Calculated properties

With LDA, we obtain for CuPd2Sn in I4/mmm ((010) biaxial strain, ε = -4.5%) a computed band gap of 0.00 eV.
Calculations on FeSn2 in I4/mcm with HSE06 (remark: not the ground state) yield a computed band gap of 0.00 eV.
With HSE06, we obtain for AgBr2K in P4/nmm a computed band gap of 2.82 eV.
When SiC (6H, P63mc) at ambient pressure is measured, the band gap is 3.0 eV (indirect). Calculations on carborundum in Cmmm (at a pressure of 9 GPa) with BEEF-vdW yield a computed band gap of 0.00 eV.